Formula  Symmetry  System  Functional  Remark  Result
Cd2OS  Cmc21  (110) surface, 10.5 Å film  AM05  doubtful: the cells may differ in a second way, such as a distortion that only some of them made, so their differences needn't come from the stated change  calculated minimum direct band gap 0.789 eV
CdHg4SSe4(010) slab  No. 44  6.5 Å thick  HSE06  -  VBM depth below vacuum 5.76 eV